Simulation summary

formula & symmetry & system & method & remark & result \\
\hline
tin oxide (Sn3O4) & P21/c, No. 14 & free carriers (electrons) & r2SCAN with spin–orbit coupling & - & highest power factor over relaxation time (300 K) 7.3 ×10¹⁰ W/(m K² s); highest power factor over relaxation time (600 K) 18 ×10¹⁰ W/(m K² s); highest power factor over relaxation time (900 K) 29 ×10¹⁰ W/(m K² s) \\
zinc indium tin arsenide (ZnIn2SnAs4) & I-42m, No. 121 & free carriers (electrons) & HSE06 with spin–orbit coupling & - & highest power factor over relaxation time (with a coefficient of at least 100 microvolt per K, 900 K) 3.9 ×10¹⁰ W/(m K² s) \\
huntite CaMg3(CO3)4 & - & free carriers (electrons) & r2SCAN with spin–orbit coupling & - & highest power factor over relaxation time (300 K) 8.9 ×10¹⁰ W/(m K² s); highest power factor over relaxation time (600 K) 20 ×10¹⁰ W/(m K² s); highest power factor over relaxation time (900 K) 26 ×10¹⁰ W/(m K² s) \\
calcium niobium oxide (CaNb2O6) & C2/m, No. 12 & free carriers (electrons) & r2SCAN with spin–orbit coupling & - & highest power factor over relaxation time (300 K) 8.0 ×10¹⁰ W/(m K² s); highest power factor over relaxation time (600 K) 27 ×10¹⁰ W/(m K² s); highest power factor over relaxation time (900 K) 38 ×10¹⁰ W/(m K² s) \\
BiIrS & P213 & electrons & r2SCAN with spin–orbit coupling & The undoped crystal's own electrons and holes change the coefficient by 10 μV/K or more up to 10¹⁸ per cm³ at 600 K and up to 10¹⁹ at 900 K, and the second set's often at heavier doping and lower temperature too. Those values hang on the gap, and on giving electrons and holes the same relaxation time. r2SCAN usually makes a gap too narrow. HSE06 gives these bands a gap of 1.20 eV & highest power factor over relaxation time (300 K) 21 ×10¹⁰ W/(m K² s); highest power factor over relaxation time (600 K) 56 ×10¹⁰ W/(m K² s); highest power factor over relaxation time (900 K) 83 ×10¹⁰ W/(m K² s) \\
thallium oxide (Tl2O) & R-3m, No. 166 & holes in the valence band & r2SCAN with spin–orbit coupling & The undoped crystal's own electrons and holes change the coefficient by 10 μV/K or more up to 10¹⁸ per cm³ at 600 K and up to 10¹⁹ at 900 K, and the second set's often at heavier doping and lower temperature too. Those values, of which some even have their sign reversed, hang on the gap, and on giving electrons and holes the same relaxation time. r2SCAN usually makes a gap too narrow. HSE06 gives these bands a gap of 0.89 eV & highest power factor over relaxation time (300 K) 59 ×10¹⁰ W/(m K² s); highest power factor over relaxation time (600 K) 110 ×10¹⁰ W/(m K² s); highest power factor over relaxation time (900 K) 160 ×10¹⁰ W/(m K² s) \\
PNF2 & Cmc21, No. 36 & holes in the valence band & HSE06 with spin–orbit coupling & - & highest power factor over relaxation time (300 K) 41 ×10¹⁰ W/(m K² s); highest power factor over relaxation time (600 K) 62 ×10¹⁰ W/(m K² s); highest power factor over relaxation time (900 K) 72 ×10¹⁰ W/(m K² s) \\
rutile PtO2 & - & holes in the valence band & HSE06 with spin–orbit coupling & - & highest power factor over relaxation time (with a coefficient of at least 100 microvolt per K, 300 K) 4.8 ×10¹⁰ W/(m K² s) \\
C2H3CuN4S & P21/c, No. 14 & free carriers (electrons) & HSE06 with spin–orbit coupling & The electrons are so heavy that they may hop rather than move in bands, which the calculation assumes & highest power factor over relaxation time (300 K) 8.4 ×10¹⁰ W/(m K² s); highest power factor over relaxation time (600 K) 11 ×10¹⁰ W/(m K² s); highest power factor over relaxation time (900 K) 10 ×10¹⁰ W/(m K² s) \\
defect chalcopyrite ZnIn2Te4 & - & holes in the valence band & HSE06 with spin–orbit coupling & - & highest power factor over relaxation time (300 K) 5.9 ×10¹⁰ W/(m K² s); highest power factor over relaxation time (600 K) 18 ×10¹⁰ W/(m K² s); highest power factor over relaxation time (900 K) 33 ×10¹⁰ W/(m K² s) \\
strontium calcium fluoride (SrCa2F6) & I4/mmm, No. 139 & free carriers (electrons) & r2SCAN with spin–orbit coupling & - & highest power factor over relaxation time (300 K) 3.2 ×10¹⁰ W/(m K² s); highest power factor over relaxation time (600 K) 8.6 ×10¹⁰ W/(m K² s); highest power factor over relaxation time (900 K) 15 ×10¹⁰ W/(m K² s) \\
barium calcium magnesium telluride (BaCaMgTe3) & Cmcm, No. 63 & free carriers (electrons) & r2SCAN with spin–orbit coupling & - & highest power factor over relaxation time (300 K) 3.0 ×10¹⁰ W/(m K² s); highest power factor over relaxation time (600 K) 8.4 ×10¹⁰ W/(m K² s); highest power factor over relaxation time (900 K) 15 ×10¹⁰ W/(m K² s) \\